Calculated properties

We ran HSE06 on strontium zirconium oxide (R-3c) and found that its ε_inf is 4.01, its refractive index n is 2.00, its birefringence is 0.026, its R (below E_g) is 0.111 and its electronic polarisability is 8.34 Å³ per formula unit.